* hydroxylated α-Al2O3(0001) surface with 15.3 bridging OH groups per nm², Al atom (in C2H6Al; bonded to 2 C, and to 2 O of the surface) of the adsorbed product of the step O-SiMe3* + Al2Me6 → O-Al2Me5* + SiMe4 (earlier: SiMe3(NMe2) binds at O-H and loses NMe2 as HNMe2), areal coverage of 0.73 per square nanometer: PBEsol ΔSCF on r²SCAN+rVV10 geometries (remark: not checked against measurements; the product may have lower forms) core-level Al 2p3/2 binding-energy shift (relative to Al bonded to 4 C in gaseous Al2Me6) -1.59 eV